| formula | symmetry | case | functional | remark | result |
|---|---|---|---|---|---|
| one Y atom on free-standing monolayer 1H-MoTe2 with one Te vacancy in the upper face | - | where it lands from below | r2SCAN+rVV10 | - | Y Bader charge 1.33 e; Hirshfeld-partitioned spin magnetization on Y 0.73 μB; total magnetisation 3 μB; r_min(Y–Te) 2.88 angstrom; r_min(Y–Mo) 3.60 angstrom |
| Si(001) with an overlayer of HfO2 | - | O atom (bonded to 1 Si at 1.64 Å and 1 Hf at 2.02 Å with an angle of 140°; 4.0 Å from the defect's centre; 0.8 Å into the amorphous HfO2 from the interface) at a Si dangling bond (backed by three Si) with N in place of the Si (charge 0; 1.2 Å into the Si from the interface) in a stack | PBEsol ΔSCF on HSE06 geometries | atoms' shifts narrowly missed their lab check; one small model of the interface | O 1s core-level shift relative to the same atom in the defect-free structure -0.42 eV; O 1s chemical shift due to initial-state effects, relative to the same atom in the defect-free system -0.46 eV; final-state (screening) contribution to the O 1s binding energy shift relative to the same atom in the defect-free structure 0.04 eV |
| amorphous 2:1:3 indium-gallium-zinc oxide | - | Zn atom (bonded to 4 O at 1.89 to 2.03 Å), defect-free, melt-quenched sample 6 | HSE06 on r2SCAN geometries | such values missed their lab check; a learned potential made the glass | ⁶⁷Zn quadrupole coupling constant (C_Q) 26.9 MHz |
| freestanding Hf0.5Zr0.5O2 membrane with (101) faces and 8 cation layers, derived from the polar oIII polymorph (Pca2_1) | - | polar axis c, Hf and Zr in alternating planes, -3% biaxial strain, 1 × (OH⁻ on the positive face and H⁺ on the negative face) per 35 Å² cell | r2SCAN on r2SCAN+rVV10 geometries | not checked against measurements; the bare film is only metastable | reaction energy ΔE per +/− charge pair deposited on the surfaces of the adsorbate-free slab, with H2O as reactant (negative if downhill) -3.694 eV |
| one H2 molecule on free-standing graphene with a divacancy whose 4 rim atoms each carry one H | - | permeation TS | r2SCAN+rVV10 | - | highest harmonic wavenumber of the guest with the sheet frozen 4235 cm⁻¹; 2nd largest harmonic wavenumber from the guest-only partial Hessian (sheet frozen) 1049 cm⁻¹; 3rd highest harmonic normal-mode frequency of the guest with all host atoms frozen 954 cm⁻¹; harmonic frequency of the guest's 4th highest mode (frozen sheet) 728 cm⁻¹; harmonic frequency of the guest's 5th highest mode (frozen sheet) 165 cm⁻¹; magnitude of the imaginary frequency along the path for a fixed sheet 465 cm⁻¹ |
| gaseous WCl5(NiPr2)⁻ | - | doublet, anion of: pentachloro(diisopropylamido)tungsten | ωB97X-D3(BJ) | - | Hirshfeld charge of the tungsten atom 0.48 e; lowest Cl Hirshfeld atomic charge -0.35 e; most positive stockholder (Hirshfeld) charge of any Cl atom -0.23 e; q_Hirsh(NiPr₂) -0.23 e; Hirshfeld spin population ρ_spin(W) 0.83; minimum Hirshfeld atomic spin population ρ_s(Cl) 0.03 |
| amorphous In-Zn oxide (In:Zn = 5:1) | - | In atom (bonded to 6 O at 2.06 to 2.50 Å), defect-free, quenched sample 7 | HSE06 on r2SCAN geometries | such values missed their lab check, which had only other elements; a learned potential made the glass | ¹¹⁵In quadrupole coupling C_Q (eQV_zz/h) 294 MHz |
| hafnium diboride | P6/mmm, No. 191 | Re at the Hf position (Re_Hf) | optB86b-vdW on r2SCAN geometries | not checked against measurements; may not be converged with the cell's size | Re impurity formation energy, referenced to bulk Re and bulk Hf 4.02 eV |
| Si(111) slab with F surface coverage of 7.8 atoms per square nanometre, built from the bare (2×2) surface with adatoms and rest atoms | - | surface unit cell of 1.53 nm² | r2SCAN+rVV10 | a rebuilt layer, which a real surface needn't reach; this method missed its lab check on level shifts | valence band maximum of the slab's upper half relative to vacuum -6.29 eV; lowest unoccupied state in the upper half of the slab, referenced to the vacuum level -5.15 eV |
| Al3Ir | P63/mmc, No. 194 | suspended 0.85 nm diameter [2-1-10]-oriented nanowire, periodic Al12Ir4 cell of 16 atoms, current parallel to the wire, at 300 K | PBEsol on rescaled r2SCAN geometries | not checked against measurements; partly reconstructed from the ideal cut | ballistic conductance G with a rigid -0.2 eV shift of the Fermi level 1.58 G₀; ballistic conductance G with a rigid -0.1 eV shift of the Fermi level 2.74 G₀; ballistic conductance G with a rigid +0.1 eV shift of the Fermi level 4.63 G₀; ballistic conductance G with a rigid +0.2 eV shift of the Fermi level 4.45 G₀ |
| hexagonal La2O3 | P-3m1 | Fe on La's site, charge 0, spin 5/2, about C3v symmetry, nucleus: O with 5 La at 2.41 to 2.82 Å, 3.53 Å from the atom with the most spin, mean of 3 alike | DFT-HSE06 | - | ¹⁷O A_iso -0.06 MHz; anisotropic ¹⁷O hyperfine coupling constant b (A∥ = a + 2b) -0.28 MHz; ¹⁷O NQCC 1.41 MHz; asymmetry parameter η 0.08; Voronoi spin population of the atom 0.002 electrons; p-orbital spin population in the atom's PAW sphere 0.002 electrons |
| Sc substituting for one Ta atom at a depth of 1.2 Å in Si-terminated TaSi2(10-12) | - | - | rev-vdW-DF2 | this method missed its lab check on pure metals | Sc_Ta defect formation energy with chemical potentials from solid Sc and solid Ta -0.53 eV; segregation energy ΔE_seg referenced to a like site 4.2 Å beneath the surface (negative values favour this site) -0.85 eV |
| hydroxylated monoclinic HfO2(-111) surface (2.3 terminal OH/nm², 2.3 bridging OH/nm²) | - | surface Hf atom (bonded to 6 O, and to Br of the adsorbate; 1.8 Å below the adsorbate-free surface's top heavy atom) beside the adsorbed product of the step O-HfBr3* + H2O → O-HfBr2(OH)* + HBr (earlier: HfBr4 binds at O-H and loses Br as HBr), surface coverage 0.76 nm⁻² | r2SCAN+rVV10 | the product may have lower forms | d_min(Hf–O) 2.05 angstrom; longest Hf–O bond length 2.27 angstrom; surface–adsorbate Hf–Br bond length 2.92 angstrom |
| non-crystalline Ga-Zn oxide of metal composition Ga:Zn = 1:2 | - | O atom (bonded to 1 Ga and 3 Zn; 3.15 Å from the defect) at an O vacancy holding one H (charge -1; as H on metal; the missing O was bonded to 1 Ga and 2 Zn; nearest metals Zn at 1.3 Å, Zn at 2.0 Å, Ga at 2.7 Å, Ga at 3.2 Å and Ga at 3.4 Å) | DFT-r2SCAN | not checked against measurements; a learned potential made the glass; metals trap two of the electrons, and in HSE06 such forms are almost never as stable as charge +1; without the cell's charged background, about 0.2 eV higher per unit of positive charge; with the core hole its sign may differ | initial-state O 1s core-level binding energy shift relative to the O average in the defect-free film 0.13 eV; initial-state ΔBE(O 1s) vs. the same atom without the defect -0.23 eV |
| an O vacancy near the interface of monoclinic HfO2(001) on amorphous SiO2 | - | 0.6 Å into the amorphous SiO2 from interface 1 | DFT-r2SCAN | one site in one model; a metastable level in HSE06; the same calculation in HSE06 missed its lab check | height of the +2/+1 charge-state transition level above the valence band maximum of monoclinic HfO2 4.06 eV; height of the +1/0 charge-state transition level above the valence band maximum of monoclinic HfO2 2.63 eV |
| non-crystalline In-Zn oxide of metal composition In:Zn = 1:1 | - | H atom (of a hydroxyl; nearest O at 1.013 and 1.52 Å; its O has In at 2.08 Å (which has 5 O), In at 2.32 Å (6 O), In at 2.39 Å (6 O)) at interstitial H (charge +1; as a hydroxyl; nearest metals Zn at 2.5 Å, In at 2.6 Å, In at 2.6 Å, In at 2.7 Å and In at 3.1 Å) | DFT-r2SCAN | such values missed their lab check, which had only other elements; a learned potential made the glass; includes a lasting rearrangement of the glass | C_Q(²H) 0.160 MHz; electric field gradient asymmetry parameter 0.10 |